Simulation summary

TiMo3 [Cmmm] / HSE06 (remark: doubtful: it includes the strain energy of another functional's geometry) / formation energy per atom -0.03 eV per atom